{"formula": "GaInLa₂", "sg": "P4/mmm", "xc": "r2SCAN", "calculated electronic band gap [eV]": 0.00}
{"formula": "Sn₂In₃RhSr₃(10-10) surface", "sg": "P-62m", "case": "film thickness 20.0 Å", "xc": "PBEsol", "calculated electronic band gap [eV]": 0.00}
{"formula": "Mo3PtSeS3Te4", "sg": "R3m", "xc": "HSE06", "calculated electronic band gap [eV]": 0.00}
{"formula": "MgHg3Te4", "sg": "R3m", "case": "(11-20) surface, 11.5 Å film", "xc": "HSEsol", "calculated electronic band gap [eV]": 1.30}
{"formula": "IrTa", "sg": "Pmma", "xc": "HSE06", "calculated electronic band gap [eV]": 0.00}
{"formula": "Ac₂SiBr₂", "sg": "P-3m1", "case": "two-dimensional structure, 1L", "xc": "HSE06+D3(BJ)", "calculated electronic band gap [eV]": 0.95}
{"formula": "Nb2CSSe", "sg": "P3m1", "case": "sheet, 3 layers", "xc": "HSE06+D3(BJ)", "calculated electronic band gap [eV]": 0.00}
{"formula": "Mo₂Nb₂Zr", "sg": "Cmcm", "xc": "HSE03", "calculated electronic band gap [eV]": 0.00}
{"formula": "Cr2Co", "sg": "I4/mmm", "case": "(110) surface, 8.5 Å film", "xc": "HSE06", "calculated electronic band gap [eV]": 0.00}
{"formula": "Cu₂Ni₂Ru(11-20) surface", "sg": "R-3m", "case": "film thickness 6.4 Å", "xc": "r2SCAN", "calculated electronic band gap [eV]": 0.00}
{"formula": "NiYb₂BaO₅", "sg": "Immm", "xc": "HSE06", "remark": "doubtful", "calculated electronic band gap [eV]": 2.94}
{"formula": "Pt₃SSe₂Te₃", "sg": "Cm", "case": "two-dimensional structure, 1L", "xc": "HSE06", "calculated electronic band gap [eV]": 1.43}